DFT results

According to r2SCAN+D4, fluorite-type mercury(II) fluoride has a magnetic moment of 0.00 μB/atom.
At the HSE06 level, AuAlGeSe4 [Pccm, orthorhombic] shows a computed band gap of 1.71 eV.